In2TeSe (C2/m), sheet, 1 layer | rev-vdW-DF2 | ionization energy: 5.4 eV